First-principles data

tetragonal Pt3Fe (space group P4/mmm, no. 123), substitutional Nb on the Fe site, sublattice concentration 1/8 / r2SCAN+rVV10 / substitution energy -1.9 eV
Sc3PtGa2Al3 (space group P-62m), (10-10) surface, 11.5 Å film / DFT (PBEsol) / surface energy 1.8 J/m2
RbO8 (space group C2/m) / DFT (PBEsol) (remark: doubtful: the average over energy may be far from the value at the Fermi level itself, and can even change the other way) / density of states within about 0.4 eV of the Fermi level 0.420 states/eV per atom
ThCr2Si2-type Ru2BaAs2(101) surface (space group I4/mmm, no. 139), 7.8 Å slab / DFT (PBEsol) / density of states within about 0.2 eV of the Fermi level 0.962 states/eV per atom